{"formula": "orthorhombic Sr5 Y1 Zn6", "sg": "Cmmm", "xc": "DFT (r2SCAN)", "states at the Fermi level per eV per atom of its element (Sr 4d)": 0.72, "states at the Fermi level per eV per atom of its element (Y 4d)": 1.04, "states at the Fermi level per eV per atom of its element (Zn 3d)": 0.005}
{"formula": "tetragonal Ba2 Bi3 Ca1 Pt4", "sg": "P-4m2", "xc": "r2SCAN+rVV10", "volume [Å³/atom]": 26.1}
{"formula": "orthorhombic N1 Rh1 Sc3", "sg": "Cmcm", "xc": "DFT (r2SCAN)", "remark": "elastically unstable", "elastic constant (C44) [GPa]": -20.1, "elastic constant (C55) [GPa]": 70.7, "elastic constant (C66) [GPa]": 53.9}
{"formula": "tetragonal B2 Ga1 Rh5 Zn2", "sg": "P4/mbm", "xc": "DFT (r2SCAN)", "interband ε2 (3 eV)": 12, "interband ε2 (5 eV)": 8.4}
{"formula": "triclinic Cl10 Gd6 Ru1", "sg": "P-1", "xc": "r2SCAN+rVV10", "magnetic moment [μB/atom]": 0.00}
{"formula": "monoclinic Au2 Ti1 Zn6", "sg": "C2/m", "xc": "DFT (r2SCAN)", "states at the Fermi level [per eV per atom]": 0.31}
{"formula": "orthorhombic Al9 Mg2 Pt3", "sg": "Cmcm", "xc": "DFT (r2SCAN)", "mean Bader charge (Mg) [e]": 1.62, "mean Bader charge (Pt) [e]": -4.81, "mean Bader charge (Al) [e]": 1.24}
{"formula": "trigonal Ba1 Co1 La2", "sg": "P-3m1", "xc": "DFT (r2SCAN)", "nearest neighbours (La–Co) [Å]": 2.78, "nearest neighbours (Ba–Ba) [Å]": 4.15}